Computed values

We ran HSE06//r2SCAN+rVV10 on the reaction HF(g) → HF(surface, split or whole) on GaN(10-10), with one F on each top Ga and one H on each top N, after adsorbing 1.0 HF per nm² (0.99 nm² cell) (remark: not checked against measurements) and found that its mean reaction energy (from zero up to this coverage) is -0.41 eV.
When the gas-phase protolysis Rh(EtCp)(CO)2 + HCl → RhCl(CO)2 + EtCpH (EtCpH: 1-ethylcyclopentadiene) is calculated with PW6B95-D3(BJ)//ωB97X-D3(BJ) (remark: the same calculation in ωB97M-V missed its lab check on transition metals' reaction enthalpies), the reaction enthalpy at 298 K is 100.6 kJ/mol.
We ran r2SCAN+rVV10 on the band of the skeletal bend at Al bonded to C and three O (mixed with the Ga-O stretch of O bonded to Al, Ga and Zn; the higher in wavenumber of 2 such; one mode per cell) at the reacting site before the step O-AlMe(OiPr)* + H2O → O-Al(OH)(OiPr)* + CH4 (earlier: AlMe2(OiPr) monomer binds at O-H and loses Me as CH4) on amorphous InGaZnO4 slab bearing 6.9 OH per square nanometer of surface (cell covering 1.2 square nanometres) (remark: such values missed their lab check in r2SCAN+rVV10; one small patch, and a learned potential made the glass; less sure, as it couples to atoms that were held) and found that its harmonic wavenumber is 528 cm-1 and its harmonic wavenumber with D in place of H is 515 cm-1.
When an ordered monolayer of the silanetriol C11H27NO3Si (O-H* + R-Si(OH)3 → O-Si(OH)2R* + H2O, R = 11-aminoundecyl) on hydroxylated α-Al2O3(0001) slab with 15.3 bridging OH per nm² of surface (areal density 5.11 nm⁻², 1-molecule supercell) is calculated with rev-vdW-DF2 (remark: this kind of calculation missed its lab check; such tilts were far too large; the silanes aren't cross-linked), the tilt of the tails from the surface normal is 2 degrees.
We ran DFT (r2SCAN) on Si substituting for Mo at the coincidence interface of tetragonal MoSi2(110) with Si-terminated 3C-SiC(111) (antisite substitution for Mo at a distance of 2.8 Å from the interface plane, one antisite per 0.71 nm², 4:9 surface-cell coincidence, 0.1° rotation, strain on SiC -2% and -2.3%) (remark: not checked against measurements; an idealized interface, with no sites tried inside the SiC) and found that its segregation energy from a substitutional site in bulk MoSi2 (negative if bound) is -1.61 eV.
We ran B3LYP-D4/C-PCM with no outer waters on [Fe(C2H3N3)2(OH)(H2O)3]²⁺ dissolved in water (octahedral, sextet, ligand bound by 2 ring N, protonated at ring N ×2; ligand, in any protonation state: 1,2,4-triazole) and found that its highest harmonic wavenumber is 3816 cm-1.
We ran rev-vdW-DF2 on the reaction Rh(acac)(CO)2* → Rh(CO)2* + acac* on Rh(211) precovered with 1.7 acac per nm² (1.78 nm² cell, acac: acetylacetonate) and found that its Rh-O distance in the transition state (breaking bond) is 2.88 Å, its magnitude of the transition state's imaginary frequency (rigid slab) is 49 cm-1, its net Bader charge on the adsorbate in the transition state is -0.96 e and its zero-point correction to the forward barrier is -0.10 eV.
We ran r2SCAN-D4/SMD//B3LYP-D4 on the aqueous cleavage of the Si-N bond of SiF3-NHSiH3 (a cluster model of silicon nitride) by water (1 further explicit water, in pure water, associative path) (remark: this method missed its lab check; ωB97M-V's Si-N barriers are far below those from measured etch rates) and found that its Gibbs energy barrier at 25 °C (largest rise from the reactants or any minimum reached first) is 47.9 kJ/mol and its log10 of the Eyring rate per bond in s⁻¹ (25 °C, in pure water) is 4.4.
When an orthorhombic (Pca2_1) Hf0.5Zr0.5O2(001) ferroelectric capacitor with Mo(110) electrodes at zero bias (8 cation planes thick, ordered alloy, bcc Mo strained to fit the film, abrupt single-domain model, polarization counted from cubic fluorite, with Zr in place of all the outermost cations at its top interface) is calculated with LDA on r2SCAN+rVV10 geometries (remark: not checked against measurements), the difference between the polarities in the two interfaces' mean electron barrier (polarized up minus down) is 0.24 eV and the energy difference between the polarities (polarized up minus down) is -0.02 J/m².
When interstitial Ag (Ag_i) diffusion in hexagonal HfB2 [P6/mmm, #191] is calculated with RPBE on r2SCAN geometries (remark: not checked against measurements; may not be converged with the cell's size; a lower path may be missing), the solution energy at the highest saddle (against bulk Ag) is 14.34 eV.
When the reaction F* + SiF3* → SiF4 (ligand's removal by a reducing agent's fragment; following SiF4 → SiF3* + F*; the grafted Si is bonded to one Pt of the surface) on bare Pt(111) surface (cell cross-section 1.07 nm² parallel to the surface) is calculated with r2SCAN+rVV10 (remark: not checked against measurements; includes a rearrangement after desorption; its electronic state is in doubt), the desorption energy of the gaseous product is -0.64 eV.
When interstitial H near the Si(001)/HfSiO4 interface (0.1 Å into the amorphous HfSiO4 from interface 2, the lower (001) face of Si against HfSiO4, bonded to 2 Si at charge +1, bonded to 1 Si at charge -1) is calculated with HISS (remark: one site in one model; the same calculation in HSE06 missed its lab check), the transition level above valence band of Si (+1/-1) is 0.99 eV.